DFT results

Q: What does r2SCAN with HSE06 band edges give for a Cr substitutional on Pb in orthorhombic PbZrO3 (on the 4g site with 4 O neighbours at a mean 2.50 Å) (remark: less sure for a partly filled d or f shell; the host's gap is unsure; this method missed its lab check)?
A: The charge-state transition level (+3/+1) referenced to the VBM is 1.14 eV, the charge-state transition level (+3/+1) under the CBM is 2.72 eV, the charge-state transition level (+1/0) referenced to the VBM is 2.45 eV and the charge-state transition level (+1/0) under the CBM is 1.41 eV.